First-principles data

compound; symmetry; theory; mean density of states in a window of roughly ±0.2 eV centred on EF [states/eV per atom]; DOS spin polarization near EF [%]; maximum local spin moment [μ_B]; direction-averaged Drude plasma frequency [eV]; ħω_p,ab [eV]; c-axis unscreened plasma energy [eV]
Zr2VC2N; I4/mmm; r2SCAN meta-GGA; 0.355; 44.59; 1.215; 4.337; 3.702; 5.387